Computed values

magnesium zinc sulfide (Mg$_{2}$Zn$_{3}$S$_{5}$) (space group Imm2, no. 44), (100) surface plane, d$_{slab}$ = 3.9 Å / DFT (r2SCAN) / ionization potential (IP) 6.61 eV
lanthanum orthovanadate (100) surface (space group P4/nbm, no. 125), d$_{slab}$ = 8.6 Å / HISS / ionization potential (IP) 8.65 eV
potassium sodium copper telluride (KNaCu$_{2}$Te$_{2}$) (space group P$\bar{3}$m1, no. 164), (11$\bar{2}$0) surface plane, d$_{slab}$ = 8.8 Å / HISS / ionization potential (IP) 5.09 eV
Sb$_{2}$S$_{2}$Te (space group R3m, no. 160), two-dimensional structure, 2-layer stack / DFT (r2SCAN) (remark: doubtful) / ionization potential (IP) 4.39 eV
rock-salt AgF (space group Fm-3m), (001) surface, 12.2 Å film / DFT (r2SCAN) / ionization potential (IP) 5.51 eV
lead ferrotantalate (100) surface (space group I4/m, no. 87), d$_{slab}$ = 8.4 Å / DFT (r2SCAN) (remark: not the ground state) / ionization potential (IP) 5.55 eV
WSTe, neutral S-on-W antisite (6-fold site) in a sheet, 36-atom cell / HISS+SOC / ionization potential (IP) 5.07 eV
Pb$_{5}$S$_{2}$I$_{6}$ (space group C2/m, no. 12), two-dimensional structure, 2-layer stack / r²SCAN+rVV10 / ionization potential (IP) 6.06 eV
Ga$_{5}$P$_{3}$As$_{2}$ (100) surface (space group Imm2, no. 44), d$_{slab}$ = 3.9 Å / DFT (r2SCAN) / ionization potential (IP) 5.68 eV
red copper oxide (101) surface (space group P4$_{3}$2$_{1}$2, no. 96), d$_{slab}$ = 10.5 Å / r²SCAN+D3(BJ)-ATM (remark: doubtful: the cells may differ in a second way, such as a distortion that only some of them made, so their differences needn't come from the stated change) / ionization potential (IP) 5.02 eV [lab value: Cu2O (Pn-3m): ionisation energy = 5.15 eV (photoemission threshold)]
Tl$_{2}$O$_{2}$ClBr (space group Pmm2, no. 25), two-dimensional structure, 2-layer stack / LAK (remark: doubtful) / ionization potential (IP) 7.83 eV
Cd$_{3}$S$_{2}$Te (10$\bar{1}$0) surface (space group P6$_{3}$mc, no. 186), d$_{slab}$ = 3.7 Å / r²SCAN+rVV10 / ionization potential (IP) 5.31 eV
AgSnCl3 (space group R-3), (0001) surface, 12.0 Å film / AM05 / ionization potential (IP) 6.47 eV
GaSBr (space group Pmn2$_{1}$, no. 31), two-dimensional structure, 2-layer stack / rVV10 / ionization potential (IP) 6.61 eV
rubidium magnesium cadmium fluoride (Rb$_{2}$MgCdF$_{6}$) (space group Fm$\bar{3}$m, no. 225), (110) surface plane, d$_{slab}$ = 11.9 Å / hybrid DFT (HSE06) / ionization potential (IP) 8.34 eV
cesium vanadium trioxide (010) surface (space group Pbcm, no. 57), d$_{slab}$ = 12.1 Å / hybrid DFT (HSE06) / ionization potential (IP) 7.00 eV
magnesium tantalum nitride (Mg$_{2}$TaN$_{3}$), (100)-oriented film, film thickness ca. 10 Å, Miller–Bravais indices {11-20} in the hexagonal parent, Cd substitution at the outermost Mg positions / HISS / ionization potential (IP) 5.87 eV
NaLiZnSe2(001) (space group C2/m), 7.9 Å thick film / hybrid DFT (HSE06) / ionization potential (IP) 5.09 eV
MgGeN2 (space group I-42d), (110) surface, 6.6 Å film / revTPSS / ionization potential (IP) 5.26 eV
barium zinc phosphide (BaZnP), (010)-oriented film, slab thickness of about 12 Å, indexed in the ordered cell, Zn atoms nearest the surface replaced with Hg / hybrid DFT (HSE06) / ionization potential (IP) 3.62 eV
strontium metatantalate, (010)-oriented film, slab thickness of about 8 Å, indexed in the ordered cell, Ta atoms nearest the surface replaced with V / DFT (r2SCAN) / ionization potential (IP) 6.75 eV
stibnite (diantimony trisulfide), two-dimensional structure, 2-layer stack / r²SCAN+rVV10 / ionization potential (IP) 5.63 eV
lithium silver molybdenum oxide (LiAgMoO$_{4}$) (space group I$\bar{4}$, no. 82), (100) surface plane, d$_{slab}$ = 5.0 Å / HSEsol / ionization potential (IP) 7.98 eV
rock-salt silver monobromide (110) surface, d$_{slab}$ = 14.0 Å / HSE06@PBE / ionization potential (IP) 6.47 eV [lab value: AgBr (Fm-3m): ionisation energy = 6 eV (p-type)]